1. TiGeSi (F222), (110) surface, 4.2 Å film: PBEsol surface energy 1.94 J/m2